First-principles data

Q: What does HSE06 + SOC give for In0.125Ga0.875As/In0.1875Al0.375Ga0.4375As on InP(001)?
A: The conduction band discontinuity ΔE<sub>c</sub> (positive if higher in In<sub>0.1875</sub>Al<sub>0.375</sub>Ga<sub>0.4375</sub>As) is 0.342 eV, the valence band discontinuity ΔE<sub>v</sub> (positive if higher in In<sub>0.125</sub>Ga<sub>0.875</sub>As) is 0.252 eV, the calculated band gap E<sub>g</sub> of In<sub>0.125</sub>Ga<sub>0.875</sub>As is 0.616 eV and the calculated band gap E<sub>g</sub> of In<sub>0.1875</sub>Al<sub>0.375</sub>Ga<sub>0.4375</sub>As is 1.21 eV.

Task: estimate the r²SCAN+rVV10 with HSE06 band edges result for monolayer CdCl<sub>2</sub> stacked on monolayer Bi<sub>2</sub>Te<sub>2</sub>S.
Answer: conduction band discontinuity ΔE<sub>c</sub> (positive if higher in CdCl<sub>2</sub>) 1.36 eV

Task: estimate the r²SCAN+rVV10 result for Al(111) with a FeSn(0001) overlayer.
Answer: work of separation per unit area 2.75 J/m2, closest atomic contact across the interface 2.41 Å and work function difference (FeSn minus Al) 0.588 eV

Task: estimate the r²SCAN+rVV10 result for F-43m InP(110) on R-3m Ca2PI(10-14).
Answer: work of separation per unit area 0.830 J/m2, closest atomic contact across the interface 2.71 Å and interfacial dipole shift 1.58 eV